DFT results

harmonic transition-state theory on optB88-vdW//rev-vdW-DF2 run on bond-breaking step MoF₆* → MoF₅* + fluorine adatom on molybdenum (321) with a preadsorbed CH₃ density of 5.4 nm⁻², cell cross-section 1.11 nm^2 (remark: the same calculation in rev-vdW-DF2 missed its lab check on clean surfaces' barriers; it may split as it lands; may be too fast, as any rise to the separated fragments isn't counted; further bonds break past the saddle) finished: base-10 logarithm of the forward reaction rate constant in s⁻¹ at 200 °C = 12.5, base-10 logarithm of the forward reaction rate constant in s⁻¹ at 300 °C = 12.5, base-10 logarithm of the forward reaction rate constant in s⁻¹ at 400 °C = 12.5
harmonic transition-state theory on RPBE//rev-vdW-DF2 run on reaction Ru(chd)(CO)* → Ru(chd)* + CO* on Ru(10-11), chd: 1,3-cyclohexadiene (remark: an adsorbate's ring lies on the surface, and has nearly left its metal; the barrier may be far too high, as the path may not begin at the reactant's lowest pose) finished: base-10 logarithm of the forward reaction rate constant in s⁻¹ at 200 °C = 9.2, base-10 logarithm of the forward reaction rate constant in s⁻¹ at 300 °C = 9.9, base-10 logarithm of the forward reaction rate constant in s⁻¹ at 400 °C = 10.4, log10 of the reverse reaction rate per site in s⁻¹ at unit coverages and 300 °C = 8.4
harmonic transition-state theory on rev-vdW-DF2 run on formation of CH₃* and OH* from CH₃OH* on iridium (111) precovered with PF₃ at an areal density of 2.9 × 10¹⁴ cm⁻², cell cross-section 1.03 nm^2 (remark: this method missed its lab check on clean surfaces' barriers) finished: base-10 logarithm of the forward reaction rate constant in s⁻¹ at 200 °C = -6.3, base-10 logarithm of the forward reaction rate constant in s⁻¹ at 300 °C = -2.9, base-10 logarithm of the forward reaction rate constant in s⁻¹ at 400 °C = -0.4, log10 of the reverse reaction rate per site in s⁻¹ at unit coverages and 300 °C = -3.9, log10 of the probability of reaction per impinging gas molecule at 300 °C, provided the layer does not block it = -13.2
harmonic transition-state theory on optB88-vdW//rev-vdW-DF2 run on dissociation of adsorbed HCHO into CH₂* and O* on Rh(111) bearing 1.3 hexafluoroacetylacetonate per nm², 1.57 nm² cell, hfac: hexafluoroacetylacetonate (remark: the same calculation in rev-vdW-DF2 missed its lab check on clean surfaces' barriers) finished: base-10 logarithm of the forward reaction rate constant in s⁻¹ at 200 °C = 2.3, base-10 logarithm of the forward reaction rate constant in s⁻¹ at 300 °C = 4.3, base-10 logarithm of the forward reaction rate constant in s⁻¹ at 400 °C = 5.6, log10 of the reverse reaction rate per site in s⁻¹ at unit coverages and 300 °C = 2.2
harmonic transition-state theory on RPBE//rev-vdW-DF2 run on reaction SiH₃Cl* → SiH₃* + Cl* on Si-terminated CoSi₂(111) precovered with 0.7 iPr-dad per nm², 1.49 nm² cell, iPr-dad: 1,4-diisopropyl-1,4-diazabutadiene (remark: the reactant is unbound in this method, so this means little) finished: base-10 logarithm of the forward reaction rate constant in s⁻¹ at 200 °C = 0.6, base-10 logarithm of the forward reaction rate constant in s⁻¹ at 300 °C = 2.5, base-10 logarithm of the forward reaction rate constant in s⁻¹ at 400 °C = 3.8
harmonic transition-state theory on r²SCAN+rVV10//rev-vdW-DF2 run on surface reaction Al(N(CH₃)₂)2(ads) + RuCl₂(CO)₃(ads) → Al(N(CH₃)₂)2Cl(ads) + RuCl(CO)₃(ads) on Al/Ru-terminated RuAl(110) (remark: the same calculation in rev-vdW-DF2 missed its lab check on barriers; the barrier may be too low, as DFT didn't follow the whole path; the slab's lower magnetic state isn't used) finished: log10 of the forward rate constant in s⁻¹ at 200 °C, per site at unit coverages = 8.0, log10 of the forward rate constant in s⁻¹ at 300 °C, per site at unit coverages = 8.8, log10 of the forward rate constant in s⁻¹ at 400 °C, per site at unit coverages = 9.3, log10 of the reverse reaction rate per site in s⁻¹ at unit coverages and 300 °C = -1.4
harmonic transition-state theory on r²SCAN+rVV10//rev-vdW-DF2 run on reaction AlCl3* → AlCl2* + Cl* on Al-terminated θ-CuAl2(001) precovered with 2.2 acac per nm², 1.83 nm² cell, acac: acetylacetonate (remark: the same calculation in rev-vdW-DF2 missed its lab check on clean surfaces' barriers; the surface itself rearranges; the layer rearranges into a lower form than its reference; the saddle has no imaginary mode on a rigid slab; counts from the reactant's rearranged layer; the top may be too high, as its layer is in a higher form than the reactant's; may be too fast, as any rise to the separated fragments isn't counted) finished: base-10 logarithm of the forward reaction rate constant in s⁻¹ at 200 °C = 8.5, base-10 logarithm of the forward reaction rate constant in s⁻¹ at 300 °C = 9.1, base-10 logarithm of the forward reaction rate constant in s⁻¹ at 400 °C = 9.6
harmonic transition-state theory on rev-vdW-DF2 run on Si₃H₈* dissociation to SiH₃SiHSiH₃* and H* on the Ni/Si-terminated NiSi(111) surface at a preadsorbed CO coverage of 8.6 nm⁻², cell cross-section 1.16 nm^2 (remark: this method missed its lab check on clean surfaces' barriers; the surface itself rearranges; the barrier may be too high, as the path starts above the reactants' lowest state; the layer rearranges into a higher form than its reference, and a lower one may exist) finished: base-10 logarithm of the forward reaction rate constant in s⁻¹ at 200 °C = -7.2, base-10 logarithm of the forward reaction rate constant in s⁻¹ at 300 °C = -4.1, base-10 logarithm of the forward reaction rate constant in s⁻¹ at 400 °C = -1.9
harmonic transition-state theory on RPBE//rev-vdW-DF2 run on reaction Pt(CH3)2(cod)* + O* → Pt(CH3)2* + cyclo[CH(O)CH2CH2CHCHCH2CH2CH]* on Pt(111), cod: 1,5-cyclooctadiene (remark: only an estimate, as no saddle converged) finished: log10 of the forward rate constant in s⁻¹ at 200 °C, per site at unit coverages = 2.4, log10 of the forward rate constant in s⁻¹ at 300 °C, per site at unit coverages = 4.7, log10 of the forward rate constant in s⁻¹ at 400 °C, per site at unit coverages = 6.4, log10 of the reverse reaction rate per site in s⁻¹ at unit coverages and 300 °C = -0.9
harmonic transition-state theory on rev-vdW-DF2 run on the reaction Al(dmap)I* → AlI* + dmap* on Al/Cu-terminated η2-CuAl(001) (axes b < c < a), dmap: 1-dimethylamino-2-propoxide (remark: this method missed its lab check on barriers; DFT didn't follow the whole path) finished: base-10 logarithm of the forward reaction rate constant in s⁻¹ at 200 °C = 1.3, base-10 logarithm of the forward reaction rate constant in s⁻¹ at 300 °C = 3.3, base-10 logarithm of the forward reaction rate constant in s⁻¹ at 400 °C = 4.7, log10 of the reverse reaction rate per site in s⁻¹ at unit coverages and 300 °C = 6.9
harmonic transition-state theory on r²SCAN+rVV10//rev-vdW-DF2 run on reaction Mo(C6H6)2* → Mo(cyclo[CCHCHCHCHCH])(C6H6)* + H* on Mo/Si-terminated tetragonal MoSi2(110) (remark: the same calculation in rev-vdW-DF2 missed its lab check on barriers) finished: base-10 logarithm of the forward reaction rate constant in s⁻¹ at 200 °C = 9.3, base-10 logarithm of the forward reaction rate constant in s⁻¹ at 300 °C = 9.9, base-10 logarithm of the forward reaction rate constant in s⁻¹ at 400 °C = 10.3, log10 of the reverse reaction rate per site in s⁻¹ at unit coverages and 300 °C = -7.6, log10 of the reaction probability per incident gas molecule at 300 °C = 0.0
harmonic transition-state theory on r²SCAN+rVV10//rev-vdW-DF2 run on the reaction NiCl2* → NiCl* + Cl* on Al/Ni-terminated NiAl(110) precovered with 12.8 H per nm², 0.94 nm² cell (remark: the same calculation in rev-vdW-DF2 missed its lab check on clean surfaces' barriers; the layer rearranges into a higher form than its reference, and a lower one may exist; the barrier may be too high, as the path starts above the reactants' lowest state; the saddle has no imaginary mode on a rigid slab) finished: base-10 logarithm of the forward reaction rate constant in s⁻¹ at 200 °C = 7.7, base-10 logarithm of the forward reaction rate constant in s⁻¹ at 300 °C = 8.6, base-10 logarithm of the forward reaction rate constant in s⁻¹ at 400 °C = 9.2
harmonic transition-state theory on optB88-vdW//rev-vdW-DF2 run on the reaction SiH2I2* → SiH2I* + I* on Co/Si-terminated CoSi(100) precovered with 4.3 PF3 per nm², 1.17 nm² cell (remark: the same calculation in rev-vdW-DF2 missed its lab check on clean surfaces' barriers; only an estimate, as no saddle converged) finished: base-10 logarithm of the forward reaction rate constant in s⁻¹ at 200 °C = -3.2, base-10 logarithm of the forward reaction rate constant in s⁻¹ at 300 °C = -0.7, base-10 logarithm of the forward reaction rate constant in s⁻¹ at 400 °C = 1.2, log10 of the reverse reaction rate per site in s⁻¹ at unit coverages and 300 °C = -6.3, log10 of the probability of reaction per impinging gas molecule at 300 °C, provided the layer does not block it = -8.9
harmonic transition-state theory on rev-vdW-DF2 run on splitting of chemisorbed AlCl₂I into adsorbed AlCl₂ and an iodine adatom on Al-terminated Ni₂Al₃(101̄1) (remark: this method missed its lab check on barriers) finished: base-10 logarithm of the forward reaction rate constant in s⁻¹ at 200 °C = 10.0, base-10 logarithm of the forward reaction rate constant in s⁻¹ at 300 °C = 10.5, base-10 logarithm of the forward reaction rate constant in s⁻¹ at 400 °C = 10.9, log10 of the reverse reaction rate per site in s⁻¹ at unit coverages and 300 °C = 10.0, log10 of the reaction probability per incident gas molecule at 300 °C = 0.0
harmonic transition-state theory on r²SCAN+rVV10//rev-vdW-DF2 run on SiH₄* → SiH₃* + H* on F-precovered, Si-terminated NbSi₂(101̄2) (16.3 F/nm²), cell cross-section 1.53 nm^2 (remark: the same calculation in rev-vdW-DF2 missed its lab check on clean surfaces' barriers; the surface itself rearranges; it may split as it lands; the layer has a lower arrangement that the search missed; the layer rearranges into a higher form than its reference, and a lower one may exist; may include a further rebuilding of the surface) finished: base-10 logarithm of the forward reaction rate constant in s⁻¹ at 200 °C = -5.4, base-10 logarithm of the forward reaction rate constant in s⁻¹ at 300 °C = -2.6, base-10 logarithm of the forward reaction rate constant in s⁻¹ at 400 °C = -0.6
harmonic transition-state theory on rev-vdW-DF2 run on reaction Hf(N(CH3)2)3(Cp)* + H* → Hf(N(CH3)2)3* + CpH* on Si-terminated HfSi(210) (axes b < c < a) (remark: this method missed its lab check on barriers; the path may rise further; only an estimate, as no saddle converged) finished: log10 of the forward rate constant in s⁻¹ at 200 °C, per site at unit coverages = 6.1, log10 of the forward rate constant in s⁻¹ at 300 °C, per site at unit coverages = 7.2, log10 of the forward rate constant in s⁻¹ at 400 °C, per site at unit coverages = 8.0, log10 of the reverse reaction rate per site in s⁻¹ at unit coverages and 300 °C = 0.1